With r2SCAN meta-GGA, we obtain for LaYRhPt [Amm2, No. 38] an unscreened plasma frequency of 4.00 eV, a root-mean-square Fermi velocity of 5.17 ×10⁵ m/s, a ρ$_{0λ}$ product of 16.6 ×10⁻¹⁶ Ω m², a minimum plasma energy ħω_p of 3.38 eV, a max. plasma freq. of 4.32 eV and a ρλ along the most favorable axis of 13.8 ×10⁻¹⁶ Ω m². With r2SCAN+U, we obtain for FeAmO$_{3}$ [Pnma, No. 62] a mean Fe Bader volume of 7.3 Å3, a mean Am Bader volume of 16.8 Å3 and a mean O Bader volume of 11.7 Å3. With r2SCAN meta-GGA, we obtain for Ta$_{4}$Pt$_{5}$Sn$_{5}$ [I$\bar{4}$, No. 82] a mean atoms-in-molecules (AIM) charge on Ta of 1.56 e, a mean atoms-in-molecules (AIM) charge on Pt of -1.74 e and a mean atoms-in-molecules (AIM) charge on Sn of 0.49 e. Calculations on SrPdRuO$_{6}$ [P312, No. 149] with r2SCAN meta-GGA yield an absorptive part of the interband relative permittivity at 0.5 eV of 4.9, an absorptive part of the interband relative permittivity at 0.75 eV of 1.1, an absorptive part of the interband relative permittivity at 1 eV of 2.9, an absorptive part of the interband relative permittivity at 1.25 eV of 4.8, an absorptive part of the interband relative permittivity at 1.5 eV of 3.5 and an absorptive part of the interband relative permittivity at 2 eV of 5.9. Calculations on La$_{6}$PSe$_{3}$S$_{2}$ [C2/m, No. 12] with r2SCAN+rVV10 yield a La 5d partial density of states at the Fermi level per eV per La atom of 0.70, a La 4f partial density of states at the Fermi level per eV per La atom of 0.15, a P 3p partial density of states at the Fermi level per eV per P atom of 0.065, a Se 4p partial density of states at the Fermi level per eV per Se atom of 0.067 and a S 3p partial density of states at the Fermi level per eV per S atom of 0.044. With r2SCAN+rVV10, we obtain for LiAcI4 [C2/m] an in-plane conduction-band effective mass of 0.75 m0, an electron density-of-states effective mass of 2.7 m0, an effective DOS N$_{c}$ (T = 300 K) of 1.1e+20 cm⁻³, a CB1–CB2 separation of 1.42 eV, an effective hole mass of 1.4 m0 and an in-plane effective mass of holes of 3.2 m0. With r2SCAN + spin-orbit coupling, we obtain for Tl2MgBrCl3 [Immm] a valence-band spin splitting of 0.00 meV, a valence-band spin-splitting strength α$_{v}$ of 0.00 eV Å, a spin splitting of the conduction band of 0.00 meV and a conduction-band spin-splitting constant α of 0.00 eV Å. With r2SCAN meta-GGA, we obtain for Na$_{4}$LaCe$_{3}$S$_{8}$ [R$\bar{3}$m, No. 166] a 5d-projected electron count per La site in the occupied bands of 1.7, a 4f-projected electron count per La site in the occupied bands of 0.2, a lanthanum 4f band centre (filled states only, valence band top at zero) of -2.58 eV, a 5d-projected electron count per Ce site in the occupied bands of 1.7, a 4f-projected electron count per Ce site in the occupied bands of 1.2 and a cerium 4f band centre (filled states only, valence band top at zero) of -0.32 eV. Calculations on KCuAm$_{2}$S$_{4}$ [Cmcm, No. 63] with r2SCAN meta-GGA yield a Cu quadrupolar coupling magnitude of 8.79 MHz and a highest NQR transition frequency for Cu of 5.00 MHz. Calculations on MgTi3N4 [Cmmm] with r2SCAN meta-GGA yield an absorptive part of the interband relative permittivity at 3 eV of 6.3 and an absorptive part of the interband relative permittivity at 5 eV of 7.9. With r2SCAN meta-GGA, we obtain for La$_{3}$Ru$_{2}$Sn$_{7}$ [Cmmm, No. 65] a CIE L* of 76, an a* of -1, a b* value of 2 and a metric chroma C*$_{ab}$ of 3. Calculations on Zr$_{4}$Sn [Imma, No. 74] with r2SCAN meta-GGA yield an unscreened plasma frequency of 2.03 eV, a root-mean-square Fermi velocity of 2.09 ×10⁵ m/s, a ρ$_{0λ}$ product of 27.1 ×10⁻¹⁶ Ω m², a minimum plasma energy ħω_p of 1.54 eV, a max. plasma freq. of 2.29 eV and a ρλ along the most favorable axis of 21.2 ×10⁻¹⁶ Ω m². Calculations on Tm$_{5}$Tl$_{3}$ [P6$_{3}$/mcm, No. 193] with r2SCAN meta-GGA yield a Tm 5d partial density of states at the Fermi level per eV per Tm atom of 1.07, a Tl 6s partial density of states at the Fermi level per eV per Tl atom of 0.018 and a Tl 6p partial density of states at the Fermi level per eV per Tl atom of 0.76. With r2SCAN meta-GGA, we obtain for TaPd9In2 [P4/mmm] an unscreened plasma frequency of 3.16 eV, a root-mean-square Fermi velocity of 5.00 ×10⁵ m/s, a ρ$_{0λ}$ product of 27.1 ×10⁻¹⁶ Ω m², a minimum plasma energy ħω_p of 2.32 eV, a max. plasma freq. of 3.50 eV and a ρλ along the most favorable axis of 22.6 ×10⁻¹⁶ Ω m². With r2SCAN meta-GGA, we obtain for RbBeUS$_{4}$ [P2$_{1}$/m, No. 11] an electron effective mass along [100] of 0.89 m0 and a m$_{e}$*[010] of 16 m0. With r2SCAN meta-GGA, we obtain for Mg$_{4}$IrGe [C2/c, No. 15] an unscreened Drude plasma frequency ħω_p of 3.05 eV, a smallest eigenvalue of the unscreened plasma frequency tensor of 2.75 eV, a lowest plasmon excitation energy of 12.86 eV, a plasmonic quality factor −ε$_{1}$/ε$_{2}$ at 633 nm of 0.03, a solar absorptance α$_{s}$ (opaque) of 44 % and a VLT (10 nm film) of 24 %.